- cleavage of fluorine from surface-bound PF3, with PF2 and F both staying adsorbed, on NiSi2(111) terminated by silicon: rev-vdW-DF2 (remark: this method missed its lab check) reaction barrier measured from the adsorbed reactant 0.73 eV, transition-state energy referenced to the vapour-phase reactant 0.42 eV